Crystal & Symmetry & Case & Theory & Bulk modulus [GPa] \\
\hline
K$_{3}$Au$_{3}$Bi$_{2}$ & I-43m, No. 217 & - & r²SCAN+rVV10 & 25 \\
CoRhGe2 & P21/m & no spin & r²SCAN & 169 \\
PbEuSe$_{2}$ & P4/mmm, No. 123 & - & r²SCAN & 50 \\
Rh$_{10}$Pt$_{2}$As$_{3}$ & Cmmm, No. 65 & - & r²SCAN & 227 \\
RbCd$_{2}$Zn$_{2}$Sb$_{3}$ & P4mm, No. 99 & - & r²SCAN+rVV10 & 29 \\
GdBN2 & R-3m & - & GGA-PBE & 114 \\
Ti$_{4}$Re & I4/m, No. 87 & - & GGA-PBE & 134 \\
WRe$_{2}$B$_{6}$ & Cmcm, No. 63 & - & r²SCAN & 343 \\